First-principles data

cesium thallium copper bromide CsTl2CuBr5 (I4/mcm, No. 140) / hybrid DFT (HSE06) / theoretical minimum direct band gap 0.67 eV
UH2Br2 (C2/m) / hybrid DFT (HSE06) / theoretical minimum direct band gap 2.71 eV
Ni(UO2)2(PO4)2·12H2O (P-1, No. 2) / hybrid DFT (HSE06) / theoretical minimum direct band gap 4.23 eV / theoretical E_gap with SO coupling 4.08 eV
rubidium thallium beryllium fluoride Rb3TlBe2F8 (P-3m1, No. 164) / hybrid DFT (HSE06) / theoretical minimum direct band gap 6.31 eV / theoretical E_gap with SO coupling 6.01 eV / theoretical E_g^dir (with SOC) 6.04 eV
CaPbSiO5 (C2/c, No. 15) / hybrid DFT (HSE06) / theoretical minimum direct band gap 3.53 eV / theoretical E_gap with SO coupling 3.34 eV / theoretical E_g^dir (with SOC) 3.55 eV
Tl3Pr2AcS6 (C2/m) / r²SCAN+rVV10 (remark: 4f levels left out) / theoretical minimum direct band gap 2.43 eV / theoretical E_gap with SO coupling 1.96 eV / theoretical E_g^dir (with SOC) 2.31 eV
barium scandium aluminum oxide Ba2ScAlO5 (Cm, No. 8) / hybrid DFT (HSE06) / theoretical minimum direct band gap 3.31 eV / theoretical E_gap with SO coupling 3.32 eV
calcium magnesium antimonide Ca2MgSb2 (P21/c, No. 14) / r²SCAN+rVV10 / theoretical minimum direct band gap 1.11 eV / theoretical E_gap with SO coupling 0.98 eV